Q: What does r2SCAN+rVV10 give for TaNb2N in Cmmm (on the lattice of TaCr2N)?
A: The density of states within about 0.2 eV of the Fermi level is 0.498 states/eV per atom and the mean Fermi velocity is 5.229 10⁵ m/s.

Task: estimate the HSE06 hybrid DFT result for SrCaAlNbO<sub>6</sub> in F-43m, cubic (remark: doubtful: the cell and its end members may not have kept one structure).
Answer: energy of mixing from Sr2AlNbO6 and Ca2AlNbO6 in the Fm-3m structure 3.034 meV/atom

Q: What does GGA-PBEsol give for TaWRu<sub>4</sub> in Cmmm, orthorhombic?
A: The density is 14.25 g/cm³, the mean distance to the nearest neighbour is 2.610 Å, the lattice constant a is 4.342 Å, the lattice constant b is 9.511 Å, the lattice constant c is 4.339 Å and the mean distance from the Ru site to its 8 nearest neighbours is 2.732 Å.

Q: What does r2SCAN meta-GGA give for Zn<sub>5</sub>Ag in P4/mmm, tetragonal?
A: The volume is 15 Å³ per atom.

Task: estimate the r2SCAN meta-GGA result for ZrSc7Bi4 in I-42m (on the lattice of ZrSc7Sb4).
Answer: density of states within about 0.4 eV of the Fermi level 0.789 states/eV per atom

Task: estimate the r2SCAN+rVV10 result for Sc<sub>2</sub>RuIr in P4/mmm, tetragonal (at the lattice parameters of Sc<sub>2</sub>RuNi).
Answer: mean Fermi velocity 7.344 10⁵ m/s

Q: What does GGA-PBEsol give for CaScLi<sub>2</sub>Ga<sub>2</sub> in P-3m1, trigonal?
A: The energy of formation is -0.3 eV per atom.

Task: estimate the GGA-PBEsol result for ZrNiSi<sub>4</sub> in R-3m, rhombohedral.
Answer: volume 15 Å³ per atom

Task: estimate the HSE06 hybrid DFT result for CaO (calcia) (-3% uniaxial strain parallel to [110]).
Answer: calculated band gap 5.1 eV
Experiment gives unstrained CaO (rocksalt, Fm-3m) a band gap of 6.9 eV.

Task: estimate the HSEsol result for TiNbMoCu in F-43m, cubic (+1% equibiaxial strain in (001), other strain components zero).
Answer: density of states within about 0.2 eV of the Fermi level 0.754 states/eV per atom, mean Fermi velocity 4.168 10⁵ m/s, energy relative to the unstrained cell 3.861 meV/atom and mean in-plane stress, positive in tension 3.926 GPa

Q: What does r2SCAN meta-GGA give for CoSn<sub>2</sub> (cobalt distannide) in Fm-3m, cubic ((001) plane strained biaxially by +1%) (remark: without LO-TO splitting)?
A: The top optical phonon is 179 cm⁻¹.

Task: estimate the r2SCAN meta-GGA result for ZrPd2Ag in I4/mmm.
Answer: density of states within about 0.2 eV of the Fermi level 0.389 states/eV per atom, mean Fermi velocity 5.329 10⁵ m/s, Drude plasma energy (mean over directions) 4.528 eV, Drude plasma energy (in the basal plane) 4.609 eV, Drude plasma energy (along c) 4.363 eV and resistivity times mean free path, ρλ (mean over directions) 14.57 10⁻¹⁶ Ω m²

Task: estimate the DD-RSH-CAM+SOC result for GaBr<sub>2</sub>I in P6<sub>3</sub>/mmc, hexagonal.
Answer: calculated smallest direct gap 2.596 eV

Q: What does DFT-LDA give for Pb<sub>7</sub>Se<sub>6</sub>Te in R3m, rhombohedral?
A: The calculated band gap is 0.5 eV.

Task: estimate the r2SCAN meta-GGA result for LiRuF6 in P312 (+1.2% biaxial strain in the (0001) plane).
Answer: volume 12 Å³ per atom

Task: estimate the PET-OMAD-S (machine-learned potential) result for rock-salt magnesium selenide (uniaxial ε_[001] = +3.6%, ε<sub>⊥</sub> = 0).
Answer: energy relative to the unstrained cell 8.727 meV/atom and uniaxial stress, positive in tension 3.564 GPa

Q: What does revTPSS give for La<sub>2</sub>Al<sub>3</sub>Ge in P-6m2, hexagonal (at the lattice parameters of Sr<sub>2</sub>Al<sub>3</sub>Ge)?
A: The calculated band gap is 0.0 eV.

Q: What does DFT-LDA give for ZrAgInAl in Pmmm, orthorhombic (remark: without LO-TO splitting)?
A: The top optical phonon is 292 cm⁻¹.

Task: estimate the r2SCAN+D3(BJ) result for LuZrTi<sub>2</sub>P<sub>2</sub> in I4mm, tetragonal ((001) plane strained biaxially by -0.75%).
Answer: volume 17 Å³ per atom

Task: estimate the HSE06 hybrid DFT result for RbTlGe<sub>2</sub>Cl<sub>6</sub> in R3, rhombohedral.
Answer: elastic constant C13 1.25 GPa, elastic constant C33 2.58 GPa, elastic constant C44 3.18 GPa, Poisson's ratio (Hill average) 0.237, longitudinal speed of sound in a polycrystal 1.272 km/s and transverse speed of sound in a polycrystal 0.747 km/s

Q: What does PET-OMat-S (machine-learned potential) give for Pt<sub>2</sub>CuIn in Fm-3m, cubic?
A: The lowest optical phonon at the zone centre (negative if imaginary) is 81.56 cm⁻¹.

Task: estimate the optB86b-vdW result for Na2AsPS4 in P1 (+1% uniaxial strain along [001]) (remark: doubtful: the k-points may have missed a band edge, or a crossing of bands).
Answer: calculated band gap 1.4 eV

Task: estimate the HISS result for MoTi<sub>3</sub>C<sub>2</sub>Si<sub>2</sub> in Pmm2, orthorhombic.
Answer: volume 13 Å³ per atom

Task: estimate the GGA-PBEsol result for Lu2Al2GaN5 in R-3m.
Answer: elastic Debye temperature 549.2 K

Task: estimate the r2SCAN meta-GGA result for Zr<sub>2</sub>PtSi<sub>2</sub> in Immm, orthorhombic.
Answer: density of states within about 0.4 eV of the Fermi level 0.513 states/eV per atom

Task: estimate the GGA-PBEsol result for CaLa<sub>2</sub>YRu in P4/mmm, tetragonal.
Answer: energy of formation -0.1 eV per atom

Task: estimate the HSE06+D3(BJ) result for In<sub>4</sub>BiSb<sub>3</sub>S<sub>4</sub> in P1, triclinic.
Answer: energy of formation -0.4 eV per atom

Task: estimate the HSE06 hybrid DFT result for TiAgZnCd in P4mm, tetragonal (at the lattice parameters of TiAgZnIn).
Answer: density of states within about 0.2 eV of the Fermi level 0.549 states/eV per atom and mean Fermi velocity 4.926 10⁵ m/s

Task: estimate the r2SCAN+D3(BJ) result for BiSbAlS<sub>4</sub>I in Cm, monoclinic.
Answer: mean distance from the I site to its 14 nearest neighbours 3.780 Å

Q: What does PET-OMAD-S (machine-learned potential) give for CaRh<sub>3</sub>SiGe in P-6m2, hexagonal (remark: without LO-TO splitting)?
A: The top optical phonon is 395 cm⁻¹.

Task: estimate the MEAM (force field) result for PtNi<sub>5</sub> in P-6m2, hexagonal.
Answer: lowest optical phonon at the zone centre (negative if imaginary) 58.05 cm⁻¹

Q: What does r2SCAN meta-GGA give for W<sub>2</sub>Nb<sub>3</sub>C<sub>5</sub> in P-6m2, hexagonal (at the lattice parameters of W<sub>2</sub>Mo<sub>3</sub>C<sub>5</sub>)?
A: The mean distance to the nearest neighbour is 2.176 Å and the mean distance from the Nb site to its 6 nearest neighbours is 2.223 Å.